Computed values

crystal; symmetry; case; theory; result
orthorhombic gallium niobium oxide (GaNb₃O₉); Pmc2₁, No. 26; (110) surface plane, outermost layer 2 O, subsurface Ga and O; r²SCAN; "energy of occupied surface states above the valence band maximum 0.31 eV; mean in-plane tensile surface stress -1.7 N/m"
hexagonal scandium trifluoride (101̄0); P6/mmm, No. 191; outermost layer a half-occupied layer of ScF, subsurface 2 F; r²SCAN; "shift of the outer Sc atoms toward the vacuum, relative to the slab midplane -0.92 Å; shift of the outer F atoms toward the vacuum, relative to the slab midplane 0.89 Å"